Calculated properties

Compound  Symmetry  Case  Functional  Remark  E$_{surf}$ [J/m^2]
Sc12Co6Te  Im-3  (111) surface  r2SCAN  -  1.4
D019 Ir$_3$W (10-10)  -  -  r2SCAN+rVV10  -  3.5
cubic Cu$_3$Zr$_3$O (3 1 1)  Fd-3m  -  r2SCAN  -  1.8
cubic perovskite ZrSrO$_3$ (1 1 0)  -  -  r2SCAN  may be polar  3.6
tetragonal Bi$_2$CaNa (1 1 1)  P4/mmm  -  r2SCAN  -  0.4
hexagonal GaRhHf (30-32)  P-62m  -  r2SCAN  -  1.8
hexagonal GaNi$_3$Nb$_2$ (10-13)  P6$_3$/mmc  -  r2SCAN  -  2.4
orthorhombic ordered InAs$_{0.25}$P$_{0.75}$ (1 0 0)  Amm2  -  r2SCAN+rVV10  -  0.8
trigonal MoSc$_2$O$_6$ (10-10)  P321  -  r2SCAN+rVV10  -  1.3
monoclinic SnCdCu$_2$Te$_3$Se (0 2 1)  Cm  -  r2SCAN  may be polar  0.4
trigonal ordered In$_{0.5}$Al$_{0.5}$N (10-13)  P3m1  -  r2SCAN  may be polar  1.9
tetragonal Sc$_2$Y$_2$O (0 0 1)  P4/mmm  -  r2SCAN+rVV10  -  1.3